Within HSE06, Cs4PI (R-3m) is found to have a compression modulus of 7 GPa.
Within r2SCAN, RbCsGeBr4 (No. 107) (-1% isotropic strain within the (110) plane) is found to have an a-axis lattice constant of 5.479 Å, a lattice parameter c of 17.50 Å, a calculated density of 3.862 g/cc, an average nearest-neighbor distance ⟨dNN⟩ of 2.967 Å, a shortest bond length from Br to its first coordination sphere of 2.713 Å and a longest Br–neighbour distance in the first coordination sphere of 2.914 Å.
Within Hartree-Fock, InSBr (P3m1) is found to have a calculated Eg^dir of 9.811 eV.
Within PBEsol, Pb2Co (No. 140) is found to have a C33 of 148.7 GPa, a C44 of 24.59 GPa, a ν (Hill average) of 0.319, a longitudinal acoustic velocity (polycrystalline average) of 3.259 km s⁻¹, a polycrystalline transverse sound velocity of 1.679 km s⁻¹ and an elastic Debye temperature θD of 205.7 K.